clean Ir(111), surface Ir atom (bonded to 9 Ir, and to N of the adsorbate; 0.1 Å above the adsorbate-free surface's top heavy atom; one of 2 alike) beside the adsorbed product of the step Hf(NMe2)4 → Hf(NMe2)3* + NMe2*, 0.98 nm⁻² coverage by r2SCAN+rVV10 (remark: the product may have lower forms) → shortest Ir–Ir bond length 2.63 Å, longest Ir-Ir bond distance 2.80 Å, r(Ir_surf–N_ads) 2.22 Å